α-cristobalite SiO2(101) with OSiMe3 and OH coverages of 2.4 and 2.4 nm⁻², C atom (in a molecule with no bond to the surface; bonded to 2 H, N and C; one of 4 alike) of intact adsorbed Zr(NEtMe)4, at a coverage of 0.61/nm² by r2SCAN on r2SCAN+rVV10 geometries (remark: one of several forms of this termination) => Bader charge of C (ground state) 0.45 e, Bader charge of C (with the core hole, counting its charge) -0.71 e, adsorbate's gain of Bader electrons with the core hole (which overstates the charge transfer) 0.04, range of the initial-state C 1s shifts over the like atoms (highest less lowest) 0.14 eV